DFT results

formula; space group; case; functional; remark; result
beta-MoSi2; P6222; interstitial P; hybrid DFT (HSE06); "a lower state may be missing; a further charge may be stable; this method missed its lab check"; maximum stable charge state, q_max 0.00 e
zinc-blende ZnSe; F-43m; Fe on Zn's site; DD-RSH-CAM; this method missed its lab check; "maximum stable charge state, q_max 1 e; minimum stable charge q_min 0.00 e"
ferroelectric LiTaO3; R3c; W on Li's site; DD-RSH-CAM; a further charge may be stable; "maximum stable charge state, q_max 5 e; minimum stable charge q_min -1 e"
tetragonal perovskite barium titanate; -; point defect N_i; r2SCAN with HSE06 band edges; "the perfect host is probably unstable at 0 K; a lower state may be missing; a further charge may be stable"; "maximum stable charge state, q_max 3 e; minimum stable charge q_min -1 e"
α-quartz SiO2; P3221; N on O's site; DD-RSH-CAM; this method missed its lab check; "maximum stable charge state, q_max 1 e; minimum stable charge q_min -1 e"
Cu on Zr's site in free-standing monolayer 1T-ZrS2; -; -; dielectric-dependent range-separated hybrid r2SCAN; a further charge may be stable; "highest thermodynamically stable charge state 2 e; most negative thermodynamically stable charge -2 e"
cubic boron arsenide; F-43m, #216; point defect C_As; DD-RSH-CAM; this method missed its lab check; "maximum stable charge state, q_max 0.00 e; minimum stable charge q_min -1 e"
GeSi3; P-4m2, #115; point defect As_i, ordered alloy; DD-RSH-CAM; "a lower state may be missing; this method missed its lab check"; "maximum stable charge state, q_max 1 e; minimum stable charge q_min -1 e"
YAl3N4; Cm, #8; point defect S_N, chemically ordered alloy, 2a site, 4 Al neighbors, mean bond length 2.02 Å; hybrid DFT (HSE06); this method missed its lab check; "maximum stable charge state, q_max 1 e; minimum stable charge q_min 0.00 e"
wurtzite gallium nitride; -; point defect Ce_Ga; hybrid DFT (HSE06); not checked against measurements; "maximum stable charge state, q_max 1 e; minimum stable charge q_min 0.00 e"
tetragonal hafnium oxide; -; point defect F_i; DD-RSH-CAM; "a lower state may be missing; a further charge may be stable; this method missed its lab check"; "maximum stable charge state, q_max 4 e; minimum stable charge q_min -1 e"
zinc-blende GeSi; F-43m; Ir on Ge's site; r2SCAN with HSE06 band edges; -; "maximum stable charge state, q_max 1 e; minimum stable charge q_min -1 e"
4H-silicon carbide; P6_3mc, #186; point defect K_C, Wyckoff 2b site, 4-fold coordinated by Si, mean neighbour distance 1.88 Å; hybrid DFT (HSE06); a lower state may be missing; maximum stable charge state, q_max 5 e
α-silicon nitride; -; point defect Ta_i; r2SCAN with HSE06 band edges; "a lower state may be missing; a charge may not be stable; the carriers may be the host's own"; maximum stable charge state, q_max 4 e
magnesium aluminate spinel; Fd-3m, #227; point defect Li_Mg; r2SCAN with HSE06 band edges; "a further charge may be stable; this method missed its lab check"; "maximum stable charge state, q_max 0.00 e; minimum stable charge q_min -1 e"
monoclinic arsenic triselenide; -; point defect C_i; r2SCAN+rVV10 with HSE06 band edges; "a lower state may be missing; a further charge may be stable"; "maximum stable charge state, q_max 2 e; minimum stable charge q_min -2 e"
trigonal tellurium; -; point defect Ru_i; r2SCAN+rVV10 with HSE06 band edges; "a lower state may be missing; a charge may not be stable; this method missed its lab check"; maximum stable charge state, q_max 2 e
hawleyite (cadmium sulfide); -; point defect F_i; r2SCAN with HSE06 band edges; a lower state may be missing; "maximum stable charge state, q_max 1 e; minimum stable charge q_min -1 e"
wurtzite cadmium selenide; P6_3mc, #186; point defect Ti_Cd; DD-RSH-CAM; this method missed its lab check; "maximum stable charge state, q_max 2 e; minimum stable charge q_min 0.00 e"
YAG (YAG); -; point defect W_Y; r2SCAN with HSE06 band edges; -; maximum stable charge state, q_max 3 e
CuAu-ordered GaAlAs2; -; point defect Ge_Al, ordered alloy; hybrid DFT (HSE06); "a further charge may be stable; this method missed its lab check"; "maximum stable charge state, q_max 1 e; minimum stable charge q_min 0.00 e"
Au_ad on free-standing puckered single-layer SnS; -; -; dielectric-dependent range-separated hybrid r2SCAN; -; "highest thermodynamically stable charge state 1 e; most negative thermodynamically stable charge -1 e"
wurtzite ZnO; P63mc; interstitial Ag; r2SCAN with HSE06 band edges; a lower state may be missing; "maximum stable charge state, q_max 1 e; minimum stable charge q_min 0.00 e"
cubic scandium oxide; -; point defect H_O; DD-RSH-CAM; this method missed its lab check; "maximum stable charge state, q_max 1 e; minimum stable charge q_min -1 e"
molybdenite (molybdenum disulfide); P6_3/mmc, #194; point defect P_S; r2SCAN+rVV10 with HSE06 band edges; this method missed its lab check; "maximum stable charge state, q_max 0.00 e; minimum stable charge q_min -1 e"
2H-WSe2; P63/mmc; interstitial Mg; DD-RSH-CAM; "a further charge may be stable; a lower state may be missing; this method missed its lab check"; "maximum stable charge state, q_max 2 e; minimum stable charge q_min 0.00 e"
rhombohedral yttrium oxyfluoride; R-3m, #166; point defect C_Y; hybrid DFT (HSE06); "a further charge may be stable; this method missed its lab check"; "maximum stable charge state, q_max 1 e; minimum stable charge q_min -3 e"
diamond-cubic Ge; Fd-3m; Rh on Ge's site; DD-RSH-CAM; "a charge may not be stable; a further charge may be stable; this method missed its lab check"; maximum stable charge state, q_max 1 e
tungsten trioxide; P2_1/c, #14; point defect Ti_i; r2SCAN with HSE06 band edges; "a lower state may be missing; a further charge may be stable"; "maximum stable charge state, q_max 4 e; minimum stable charge q_min 0.00 e"
Ge4Se3S; P-1, #2; point defect Cl_i, ordered alloy; r2SCAN+rVV10 with HSE06 band edges; a lower state may be missing; "maximum stable charge state, q_max 1 e; minimum stable charge q_min -1 e"
cubic strontium titanate; Pm-3m, #221; point defect B_Ti; r2SCAN with HSE06 band edges; this method missed its lab check; "maximum stable charge state, q_max 3 e; minimum stable charge q_min -1 e"
gamma-indium monoselenide; R3m, #160; point defect I_Se, site 3a, first coordination shell 3 × In, average site–In distance 2.65 Å; hybrid DFT (HSE06); this method missed its lab check; "maximum stable charge state, q_max 1 e; minimum stable charge q_min 0.00 e"